Formula; Symmetry; System; Theory; Remark; Result
Ge2Au2Te5; P-3m1; -; DFT-LDA; -; cell volume per atom 24.1 Å3/atom
Sc4YN5; Immm; -; DFT (PBE); -; cell volume per atom 12.2 Å3/atom
Ag4Co; P-1; -; DFT (PBEsol); -; cell volume per atom 15.5 Å3/atom
In8TeSSe6; R3m; -; PET-OMat-S+D3(BJ) (machine-learned potential); -; bulk modulus B0 27 GPa
In2AlPAs2; I-4m2; -; PBE+D3(BJ); -; formation energy per atom -0.25 eV/atom
HgZnCd4Mg2Te8; Imm2; -; CHGNet 0.3.0 (machine-learned potential); -; cell volume per atom 35.0 Å3/atom
B2 TiFe; -; -; DFT (PBE); -; mean carrier speed at the Fermi energy 4.207 10⁵ m/s
Ti2Ni2N3F3; R3; +1% biaxial strain in the (0001) plane; DFT (PBE); -; "a-axis lattice constant 5.225 angstrom; c-axis lattice parameter 14.74 angstrom; D_calc 4.463 g/cm³; nearest-neighbor distance averaged over all atoms 1.980 angstrom; shortest Ti–neighbor distance in the first coordination shell 1.929 angstrom; largest Ti–ligand distance in the first coordination shell 2.097 angstrom"
NbTaC2; Imm2; -; DFT (PBE); -; formation energy per atom -0.22 eV/atom
HgCd3S3Se; Pm; -; Stillinger-Weber (force field); without LO-TO splitting; highest-frequency Γ mode without LO–TO splitting 371 1/cm
AgZnPt2; P4/mmm; -2% biaxial strain in the (001) plane; DFT (PBEsol); -; out-of-plane strain normal to (001) 2.859 %
Cu3ScSe3; R-3; at 10 GPa; vdW-DF; -; conduction-band effective mass 0.91 m_0